GeSb$_2$Te$_4$, sheet
functional: r2SCAN
calculated lowest direct band-gap energy E$_{dir}$: 0.578 eV